First-principles data

At the r2SCAN on HSE06 geometries level, H at an interstitial site adjacent to a B monovacancy in zinc-blende BN (charge +1, spin 3/2, about C3v symmetry, nucleus: B with 4 N at 1.53 to 1.57 Å, 1.53 Å from the atom with the most spin, mean of 3 alike) (remark: a state with opposed spins is lower; not HSE06's ground state; in a test radical the isotropic part was over 25% off the all-electron value) shows an isotropic ¹¹B hyperfine coupling a of -8.10 MHz and an axial ¹¹B hyperfine coupling b (A∥ = a + 2b) of 0.95 MHz.